Calculated properties

Task: estimate the MACE-MPA-0 (machine-learned potential) result for WTiSi2C4 in P3m1.
Answer: volume 11.7 A^3/atom

Q: What does PET-OMAD-S (machine-learned potential) give for Al3PBiSb in P3m1?
A: The volume is 26.8 A^3/atom.